First-principles data

Task: estimate the PBEsol on HSE06 geometries result for a Tc dopant on a Si site in 4H-SiC in No. 186 (4H polytype, charge +1, spin 1, on the quasi-cubic site of Si, about C3v symmetry, nucleus: Tc with 4 C at 1.97 to 1.99 Å, part of the defect and with the most spin) (remark: transition-metal guests' couplings missed their lab check; the orbital term is left out, and may be large).
Answer: isotropic ⁹⁹Tc hyperfine coupling a -141 MHz and axial ⁹⁹Tc hyperfine coupling b (A∥ = a + 2b) 8.89 MHz